Within HSE06, S_As-Te_As in GaAs is found to have a binding energy (positive if they attract) (S_As(+1) + Te_As(+1) → S_As–Te_As(+2)) of -0.27 eV.

Within r2SCAN, N_O-N_O in bixbyite Sc2O3 is found to have a lowest energy found relative to the nearest pair (charge -2, 3.64 Å apart) of -0.01 eV, a lowest energy found relative to the nearest pair (charge -2, 3.99 Å apart) of 0.02 eV, a lowest energy found relative to the nearest pair (charge -2, 4.2 Å apart) of 0.01 eV, a lowest energy found relative to the nearest pair (charge -2, 4.24 Å apart) of 0.04 eV, a lowest energy found relative to the nearest pair (charge -2, 4.34 Å apart) of -0.08 eV and a lowest energy found relative to the nearest pair (charge -2, 4.48 Å apart) of -0.10 eV.